Computed values

r²SCAN+rVV10 run on Nb adatom on Nb(1 ML)/Ta(110), pseudomorphic (remark: not checked against measurements; functionals disagree on its spin; the added element's arrangement is assumed) finished: surface migration energy by the hopping mechanism, easiest direction = 0.288 eV
B3LYP-D4/C-PCM run on the fourth transition state in the aqueous cleavage of the Si-N bond of Si(NH2)2F-NHSiH3 (a cluster model of silicon nitride) by HF, 6 further explicit waters, etchant at 1 mol/L, associative path; at this point: 2 H transfers finished: Si–N distance to the leaving group = 1.776 Å, imaginary frequency (absolute value) = 722 cm^-1
HSE06-D3(BJ) on r²SCAN+rVV10 geometries run on 4L-MoSe2 in the AbA-BcB-AbA-BcB configuration, anion positions in capital letters, lowest atomic plane first (remark: not checked against measurements) finished: potential step (top vacuum minus bottom vacuum) = -46.6 mV, out-of-plane 2D polarisation (positive upwards) = -0.413 pC/m
transition-state theory on optB88-vdW//r²SCAN+rVV10 run on non-crystalline Al2O3 with 7.2 surface OH groups per square nanometer, pivalic acid adsorbed, 1.11 nm² supercell, gas pressure 10 Pa (remark: not checked against measurements; includes a surface proton's move; one patch of a glass that a learned potential made; the slab has a lower form) finished: log10 of the equilibrium fractional coverage by the intact molecule at 250 °C, ignoring reactions = -0.2
ωB97M-V//r²SCAN+rVV10 run on non-crystalline SiO2 with 4.1 surface OH groups per square nanometer, bis(ethylcyclopentadienyl)ruthenium adsorbed on a full inhibitor layer of (dimethylamino)trimethylsilane (bound by SiMe3(NMe2) + H* → SiC3H9* + C2H7N; 2.8 per nm²), 1.45 nm² periodic slab model (remark: not checked against measurements; one patch of a glass that a learned potential made; the slab has a lower form) finished: energy change on adsorption of the intact molecule (negative if bound) = -0.78 eV
r2SCAN meta-GGA run on non-crystalline InGaZnO4, Ga atom (bonded to 5 O; 3.96 Å from the defect) at an O vacancy holding one H (charge -1; as H on metal; the missing O was bonded to 1 In, 1 Ga and 1 Zn; nearest metals Ga at 1.4 Å, In at 1.7 Å, Zn at 2.2 Å, Zn at 3.3 Å and In at 3.5 Å) (remark: such values missed their lab check; a learned potential made the glass; metals trap two of the electrons, and in HSE06 such forms are almost never as stable as charge +1) finished: C_Q(⁷¹Ga) = -9.9 MHz, EFG tensor asymmetry = 0.41
PBE0-D3(BJ)//ωB97X-D3(BJ) run on dissociative electron attachment to gas-phase SiCl2BrI yielding SiClBrI⁻ + Cl (remark: not checked against measurements) finished: 0 K thermochemical threshold energy = 1.37 eV
LAK on r²SCAN geometries run on amorphous In-Ga-Zn oxide (In:Ga:Zn = 1:2:1), O atom (bonded to 2 Ga and 1 Zn; 3.22 Å from the defect) at an O vacancy (charge 0; the missing O was bonded to 1 Ga and 3 Zn; nearest metals Zn at 1.5 Å, Zn at 1.6 Å, Zn at 1.6 Å, Ga at 2.7 Å and In at 3.5 Å) (remark: such values missed their lab check; a learned potential made the glass) finished: nuclear quadrupole coupling constant C_Q of ¹⁷O = 4.89 MHz